SnCo2Y2 (P2/m, no. 10); GGA-PBEsol; calculated band gap 0.00 eV
Mn2PbO6 (P-31m, no. 162), (11-20) slab, thickness t = 9.8 Å; HSE (remark: not the ground state); calculated band gap 0.00 eV
Al3TiZr2 (P63/mmc, no. 194); rev-vdW-DF2; calculated band gap 0.00 eV
SnAg2RaS4 (I222, no. 23); r²SCAN; calculated band gap 0.95 eV
GaCuLaCa (F-43m, no. 216), (110) slab, thickness t = 5.1 Å; GGA-PBEsol; calculated band gap 0.00 eV
PtRuTa2 (I4/mmm, no. 139), (100) slab, thickness t = 6.1 Å; HISS+SOC; calculated band gap 0.00 eV
MgTi2Ir2, (101) film, about 11 Å thick (on the ordered crystal's own axes), with Ru for the outermost Ir; HSE; calculated band gap 0.00 eV
cadmium metavanadate (Amm2, no. 38); DD-RSH-CAM; calculated band gap 5.44 eV